Q: What does r²SCAN give for zinc at the ruthenium position in Al₂CoRu in No. 225 (substitution level 1/8) (remark: doubtful)?
A: The substitution energy is 1.15 eV.